Calculated properties

the reaction 2 Ni(EtCp)2(g) + 3 Al(C2H5)3(g) → Ni2Al3(s) + 4 cyclo[C(CHCH3)CHCHCHCH](g) + 9 C2H4(g) + 13/2 H2(g) was studied in optB88-vdW//rev-vdW-DF2 (remark: this method missed its lab check, putting depositions too far uphill), where its ΔE_elec of reaction equals 7.76 eV, its free energy of reaction, ΔGr, at 200 °C and a partial pressure of 1 bar for each gas equals -3.17 eV, its free energy of reaction, ΔGr, at 300 °C and a partial pressure of 1 bar for each gas equals -5.06 eV and its free energy of reaction, ΔGr, at 400 °C and a partial pressure of 1 bar for each gas equals -6.95 eV.

Within HSE06-D3(BJ)//r²SCAN+rVV10 with a CCSD(T) cluster correction, the reaction GeH3SiH3(g) + H* → SiH3* + GeH4(g) (exchange with a surface group; the molecule's Si atom gives one of its own H atoms to the leaving group, and takes the surface's) at a surface Si atom on hydrogen-terminated Si(001)-2×1 surface (2.36 nm² surface cell) (remark: not checked against measurements; a lower path may exist) is found to have a reaction barrier with respect to the adsorbed initial state of 2.27 eV, a ΔETS (vs. separated reactants) of 1.77 eV, a reverse barrier height measured from the adsorbed product state of 2.18 eV and an overall activation energy (maximum energy increase from any state to any later state, including desorption) of 2.27 eV.

Within harmonic transition-state theory on optB88-vdW//rev-vdW-DF2, the dissociation of SiH₂F* into SiHF* and H* on the Si-terminated HfSi(210) surface (lattice parameters b < c < a) (remark: the same calculation in rev-vdW-DF2 missed its lab check on barriers) is found to have a lg(k_fwd/s⁻¹) at 200 °C of 10.8, a lg(k_fwd/s⁻¹) at 300 °C of 11.3, a lg(k_fwd/s⁻¹) at 400 °C of 11.6 and a lg(k_rev/s⁻¹) at 300 °C, site-normalised, unit coverages of 11.4.

A Cl atom (bonded to Mo, and to Y of the surface; Cl-Mo 2.42 Å, Cl-surface Y 3.08 Å) of intact adsorbed MoO2Cl2 on adsorbate-free Y₂O₃(111) in the bixbyite structure (adsorption density 0.52 nm⁻²) was studied in HSE06 ΔSCF on r²SCAN+rVV10 geometries (remark: not checked against measurements; partly dissociated, with a bond stretched by over 18%; at best metastable, as a reacted form is lower), where its Cl 2p3/2 binding energy shift relative to Cl bonded to Mo in gas-phase MoO₂Cl₂ equals -2.28 eV.

Within r2SCAN, a H interstitial (Hᵢ) in cobalt disilicide (CoSi₂) [Fm3̄m] (at 1 bar H₂, assuming no compound formation) (remark: not checked against measurements) is found to have a log₁₀ ceq (dissolved H atoms per host atom, T = 100 °C) of -15.7, a log₁₀ ceq (dissolved H atoms per host atom, T = 400 °C) of -10.0 and a log₁₀ ceq (dissolved H atoms per host atom, T = 800 °C) of -7.3.

Within PBEsol, Rh impurity at the bcc-Mo Σ13(510)[001] STGB (solute concentration at the boundary of 1 atom/0.76 nm²) (remark: the same calculation in r2SCAN missed its lab check) is found to have a solute binding energy at the most stable site relative to a substitutional site in bulk Mo, negative if bound of -0.94 eV.

A surface Zr atom (bonded to 7 O, and to O of the adsorbate; 1.7 Å below the adsorbate-free surface's top heavy atom) beside adsorbed atomic O on hydroxylated monoclinic ZrO₂ (1̄11) facet with 4.5 μ-OH groups per nm² (adsorption density 0.75 nm⁻²) was studied in PBEsol ΔSCF on r²SCAN+rVV10 geometries (remark: its lab check passed, but had no case like this; its calibration, in a metal, may not carry over; a bond of the surface opens; less sure for a transition metal in a compound), where its Zr 3d5/2 binding energy (referenced to the vacuum level of the adsorbate-free surface, calibrated to one measured line) equals 185.96 eV.

an MFM capacitor at V = 0 (film: Pca21 Hf₀.₅Zr₀.₅O₂ (001), both electrodes: Mo (110)) (8 cation planes thick, ordered alloy, bcc Mo strained to fit the film, abrupt single-domain model, polarization counted from cubic fluorite, with 1/2 O added and 1/2 H added for each outermost cation at its top interface, at the top electrode) was studied in TASK on r²SCAN+rVV10 geometries (remark: the same calculation in r2SCAN+rVV10 missed its lab check; includes any change in the interface's bonding), where its change in the interfacial barrier EC − EF on ferroelectric switching (P away from minus toward the electrode) equals 0.31 eV.

Within r²SCAN+rVV10, the reaction Sn-O-H* + GaMe3 → Sn-O-GaMe2* + CH4 (next cycle's ligand exchange; following O-H* + SnCl4 → O-SnCl3* + HCl and then O-SnCl3* + H2O → O-SnCl2(OH)* + HCl and then O-SnCl2(OH)* + H2O → O-SnCl(OH)2* + HCl and then O-SnCl(OH)2* + H2O → O-Sn(OH)3* + HCl; the grafted Sn is bonded to one O and one OH of the surface) on α-cristobalite SiO₂(101) with a single-silanol density of 4.9 nm⁻² (1.63 nm² surface cell) (remark: the starting surface has a lower form) is found to have a TS bond length of the new H-C bond of 1.36 Å, a TS bond length of the new Ga-O bond of 3.12 Å, a TS bond length of the scissile O-H bond of 1.29 Å, a TS bond length of the scissile Ga-C bond of 2.19 Å and a lower limit for the imaginary reaction-coordinate frequency of the activated complex of 1082 cm^-1.

Within ωB97M-V/SMD//B3LYP-D4, the Si-O bond cleavage of cluster Si(CH₂OH)(OH)₂-OSiH₃ (modelling a low-k film or a silane monolayer) by aqueous F⁻ (associative pathway, 3 additional explicit waters, etchant concentration 1 mol/L) (remark: this method missed its lab check) is found to have an in vacuo electronic energy contribution to the free energy of activation at 25 °C of -132.9 kJ mol⁻¹, a ΔΔG‡_solv (continuum model, 25 °C) of 102.2 kJ mol⁻¹, a ΔZPE‡ at 25 °C of 19.4 kJ mol⁻¹, a thermal correction to ΔH‡ at 25 °C (ZPE not included) of -8.3 kJ mol⁻¹ and an entropic barrier −TΔS‡ at 25 °C of 74.4 kJ mol⁻¹.

An O atom (neighbours Zn at 1.90 Å (which has 3 O), Zn at 1.93 Å (3 O), Zn at 1.95 Å (5 O), Zn at 2.04 Å (5 O)) in amorphous gallium zinc oxide with an atomic Ga:Zn ratio of 1:5 (quenched sample no. 2, free of defects, convolved with a 1 eV broadening function, energies calibrated on the observed peak of ZnO) was studied in r²SCAN with a full core hole (remark: such values missed their lab check; a learned potential made the glass), where its onset energy of the oxygen K-edge NEXAFS spectrum at the 0.25 Mb level equals 532.04 eV, its centre of gravity of the oxygen K-edge X-ray absorption spectrum over 528–548 eV equals 538.74 eV, its oxygen K-edge absorption peak energy (1st of 4 peaks) equals 533.2 eV, its position of the 2nd of 4 oxygen K-edge absorption peaks equals 536.4 eV, its O K-edge XANES peak position (peak 3 of 4) equals 541.5 eV and its O K-edge XANES peak energy (peak 4 of 4) equals 545.5 eV.

The reaction PH3(g) → PH2* + H* (dissociative adsorption) at two atoms of one trimer (bare As and bare As) on clean InAs(111)B-2×2 (1.92 nm² cell) was studied in r²SCAN+rVV10 (remark: not checked against measurements), where its reactant adsorption energy (negative if bound) equals -0.33 eV.

H interstitial in amorphous Sn-Zn-O (Sn:Zn = 1:2) was studied in r2SCAN (remark: a learned potential made the glass; not checked against measurements; the RPA puts such levels lower in energy; some of its traps are shallow in r2SCAN, and may ionise in a larger cell), where its site-to-site variation (standard deviation) of the +1/-1 defect level equals 0.25 eV, its standard deviation of the (+1/-1) charge transition level over sites, after any downhill hop in each charge state equals 0.25 eV and its standard deviation σ of the site-resolved (+1/-1) charge-state transition levels (hydride centers only at charge -1) equals 0.24 eV.

Within ωB97M-V//ωB97X-D3(BJ), the gas-phase protolysis WH2Cp2 + CH3C(O)OH → WH(CH3C(O)O)Cp2 + H2 (remark: this method missed its lab check on transition metals' reaction enthalpies) is found to have a ΔrH(298 K) of -17.0 kJ mol⁻¹, a ΔG_rxn (100 °C, 1 bar) of 3.8 kJ mol⁻¹, a ΔG_rxn (200 °C, 1 bar) of 9.7 kJ mol⁻¹, a ΔG_rxn (300 °C, 1 bar) of 15.4 kJ mol⁻¹ and a ΔG_rxn (400 °C, 1 bar) of 21.0 kJ mol⁻¹.

An Y substitutional on Hf neighboring a S substitutional on O (YHf–SO) in baddeleyite-type hafnium oxide (charge 0, spin 1/2, on the O site with 3 Hf at a mean 2.08 Å, about C1 symmetry, nucleus: O with 3 Hf at 2.06 to 2.24 Å and 1 S at 2.35 Å, 2.35 Å from the atom with the most spin) was studied in HSE06 (remark: this charge is never the stable one), where its isotropic ¹⁷O hyperfine constant A_iso equals -54.7 MHz, its ¹⁷O anisotropic hfi parameter (A∥ − a)/2 equals -47.0 MHz, its eQV_zz/h at the ¹⁷O nucleus equals -3.16 MHz, its quadrupole asymmetry parameter equals 0.29, its spin density integrated over the atom's Voronoi cell equals 0.279 electrons and its s-orbital spin population in the atom's PAW sphere equals 0.008 electrons.

Within r2SCAN, an O atom (bonded to 1 Ga and 3 Zn; 3.04 Å from the defect) at two interstitial H from a split H2 (charge 0; as one H on metal and a hydroxyl; the metals nearest to either H are Zn at 1.7 Å, In at 2.1 Å, Zn at 2.5 Å, Zn at 2.5 Å and In at 2.7 Å) in InGaZnO₄ quenched into the amorphous state at 270 K ps⁻¹ (remark: not checked against measurements; a learned potential made the glass; with the core hole its sign may differ) is found to have an initial-state O 1s core-level binding energy shift relative to the O average in the defect-free film of 0.23 eV and an initial-state O 1s core-level binding energy shift relative to the same atom in the defect-free structure of 0.00 eV.

Within RPBE on r²SCAN geometries, K diffusion by exchange with a vacancy in tantalum nitride (TaN) [P6̄2m] (substitutional on the Ta site, paired with a Ta vacancy, chemical potentials limited by the elemental phases or spontaneous vacancy formation, competing compounds neglected) (remark: the same calculation in r2SCAN missed its lab check; may not be converged with the cell's size; diffusion in real samples may be far faster) is found to have an activation energy for diffusion including vacancy formation in the tantalum-rich limit of 6.11 eV and an activation energy for diffusion including vacancy formation in the nitrogen-rich limit of 4.14 eV.

Within HISS, N_O near the SiO₂/Al₀.₂₅Ga₀.₇₅N heterointerface on the polar faces (1.2 Å into the amorphous SiO2 from interface 2, the N face, (000-1), of Al0.25Ga0.75N against SiO2, at a site bonded to 2 Si, Fermi level at the VBM of Al0.25Ga0.75N, against N2 molecules and O2 molecules) (remark: one site in one model; includes a wider rearrangement of the stack; not converged with the cell's size; not checked against measurements) is found to have a ΔHf (q = +3) of 0.56 eV, a ΔHf (q = +2) of 0.16 eV and a ΔHf (q = +1) of 1.04 eV.

Within r2SCAN, P on Al's site in wurtzite AlN [P63mc] (net spin 0 μB at charge 0 and 1 μB at charge -1) (remark: one charge is never the lowest (negative U); such barriers missed their lab check, and real ones can be far lower) is found to have a classical thermal barrier for electron capture from the 1D configuration-coordinate model, starting charge state 0 of 0.23 eV.

the vapor-phase conversion of ScBr₃ and SiF₄ into ScBr₂F and SiBrF₃ by exchange of ligands was studied in ωB97X-D3(BJ), where its ΔrS(298 K, 1 bar) equals 26.2 J/(mol K) and its ΣZPE(products) − ΣZPE(reactants) equals -2.0 kJ mol⁻¹.

SiHCl2 adsorbed on Ni/Si-terminated NiSi(111) precovered with 6.9 Cl per nm² (1.16 nm² cell) was studied in r²SCAN+rVV10//rev-vdW-DF2 (remark: the same calculation in rev-vdW-DF2 missed its lab check on clean surfaces), where its formation energy referenced to gas-phase HCl, SiH₄ and H₂ equals -1.96 eV and its coverage-induced change in adsorption energy from the clean surface (positive if weaker) equals 0.85 eV.

A Ge substitutional on La (GeLa) in hexagonal lanthanum oxide [P3̄m1] (charge -2, spin 1/2, about C1 symmetry, nucleus: O with 3 La at 2.24 to 2.33 Å, 2.66 Å from the atom with the most spin) was studied in HSE06 (remark: this charge is never the stable one), where its ¹⁷O principal hyperfine coupling constant (smallest in magnitude) equals -2.74 MHz, its oxygen-17 hyperfine interaction tensor eigenvalue with the middle absolute value equals -3.40 MHz, its oxygen-17 hyperfine interaction tensor eigenvalue farthest from zero equals -20.2 MHz and its core correction A1c to the ¹⁷O Fermi-contact hyperfine coupling equals 4.35 MHz.

Within r²SCAN ΔSCF, an In atom (with a share of the trapped electrons; neighbours O at 2.06, 2.14, 2.15, 2.24 and 2.28 Å; nearest metal In at 3.04 Å; 2.02 Å from the defect) at an O vacancy (charge 0; the missing O was bonded to 4 In; nearest metals In at 1.9 Å, In at 2.0 Å, In at 2.4 Å, In at 2.5 Å and In at 3.6 Å) in amorphous In2O3 (remark: not checked against measurements; a learned potential made the glass; it may ionize in a larger cell) is found to have a ΔBE(In 3d) relative to the In mean in the defect-free film of -0.44 eV.

Within HSE06 on r²SCAN+rVV10 geometries, Zr-doped layered hexagonal AlN with charge-compensating cation vacancies (Zr on 6.25%, vacancies on 2.08% of cation sites), layers held flat (epitaxially strained to the (0001) plane of the wurtzite phase at -3% biaxial strain, single Al₄₄Zr₃N₄₈ SQS) (remark: this method missed its lab check) is found to have a calculated bandgap (counting any defect levels) of 3.66 eV.